Simulation summary

ωB97X-D3(BJ) gives gaseous GeBr4⁻ (doublet, anion of: germanium tetrabromide) a length of the shortest bond between central Ge and ligand Br of 2.379 angstrom, a longest Ge–Br distance from the central atom to a ligand of 2.509 angstrom, a smallest Br–Ge–Br valence angle of 102 ° and a largest angle subtended at Ge by two Br atoms of 138 °.